Crystal & Space group & System & Functional & Remark & Result \\
\hline
Al3 Ga1 Mn2 Ti2 & I4mm & - & MACE-MPA-0 (machine-learned potential) & - & transverse speed of sound in a polycrystal 3.724 km/s; elastic Debye temperature 502.1 K \\
Ir1 Mo1 O6 Ru1 & P3m1 & -1% equibiaxial strain in (0001) & mBEEF & - & net moment 0.22 μB/atom \\
YPtAu2 & I4/mmm & - & PBEsol & - & density of states within about 0.2 eV of the Fermi level 0.356 states/eV per atom; mean Fermi velocity 6.040 10⁵ m/s; shear modulus (Hill average) 36.71 GPa; Young's modulus (Hill average) 101.8 GPa; elastic constant C11 186.9 GPa; elastic constant C12 134.1 GPa \\
B4 Hf1 Ti1 & P6/mmm & (1,1) superlattice & r2SCAN & doubtful: the average over energy may be far from the value at the Fermi level itself, and can even change the other way & density of states within about 0.4 eV of the Fermi level 0.121 states/eV per atom \\